Calculated properties

the gas-phase dissociation SiHFCl⁺ → SiHCl⁺ + F by ωB97M-V//ωB97X-D3(BJ) (remark: not checked against measurements) -> 0 K dissociation energy 6.19 eV
dissociation of TaO(NH2)2⁻ into Ta(NH2)2⁻ and O in the gas phase by ωB97M-V//ωB97X-D3(BJ) (remark: not checked against measurements) -> 0 K dissociation energy 8.64 eV
F⁻ formation from gas-phase InFCl⁻ by neutral loss of InCl by ωB97M-V//ωB97X-D3(BJ) (remark: not checked against measurements) -> 0 K dissociation energy 2.62 eV
gas-phase dissociation AlCl2(OtBu)⁻ → AlCl2⁻ + OtBu by ωB97M-V//ωB97X-D3(BJ) (remark: not checked against measurements) -> 0 K dissociation energy 3.35 eV
gas-phase dissociation MoCpH2⁺ (rearranged) → MoH2 + Cp⁺ by ωB97M-V//ωB97X-D3(BJ) (remark: not checked against measurements) -> 0 K dissociation energy 5.18 eV
ScCl⁺ → Sc⁺ + Cl in the gas phase by ωB97M-V//ωB97X-D3(BJ) (remark: not checked against measurements) -> 0 K dissociation energy 4.52 eV
gas-phase dissociation Hf(OMe)3(SMe)⁻ → Hf(OMe)2(SMe) + OCH3⁻ by ωB97M-V//ωB97X-D3(BJ) (remark: not checked against measurements; the ion is at best metastable; a dipole-bound anion wouldn't show in this basis) -> 0 K dissociation energy 3.36 eV
gas-phase dissociation TaCl4(OiPr)⁺ → TaCl3(OiPr) + Cl⁺ by ωB97M-V//ωB97X-D3(BJ) (remark: not checked against measurements) -> 0 K dissociation energy 7.19 eV
dissociation of gaseous GaBr2I⁺ into GaBr2 and I⁺ by ωB97M-V//ωB97X-D3(BJ) (remark: not checked against measurements) -> 0 K dissociation energy 3.27 eV
the gas-phase dissociation iPrNH2⁺ → CH3CH(CH2)NH2⁺ (rearranged) + H, parent molecule: isopropylamine by ωB97M-V//ωB97X-D3(BJ) (remark: not checked against measurements) -> 0 K dissociation energy 0.38 eV
gas-phase dissociation Mo(O)Me⁻ → MoO + CH3⁻ by ωB97M-V//ωB97X-D3(BJ) (remark: not checked against measurements; a ground state's spin is unsure) -> 0 K dissociation energy 3.91 eV
H atom loss from the rearranged gas-phase SbHCl2⁺ ion to give SbCl2⁺ by ωB97M-V//ωB97X-D3(BJ) (remark: not checked against measurements) -> 0 K dissociation energy 1.83 eV